Simulation summary

At the r2SCAN+rVV10 with HSE06 band edges level, interstitial Ru (Ruᵢ) in orthorhombic antimony trisulfide (remark: a lower state may be missing; less sure for a partly filled d or f shell) shows a transition level ε(+2/+3) measured from the VBM of 0.52 eV, a transition level ε(+2/+3) measured down from the CBM of 1.31 eV, a transition level ε(−2/+2) measured from the VBM of 1.18 eV, a transition level ε(−2/+2) measured down from the CBM of 0.65 eV, a transition level ε(−4/−2) measured from the VBM of 1.48 eV and a transition level ε(−4/−2) measured down from the CBM of 0.35 eV.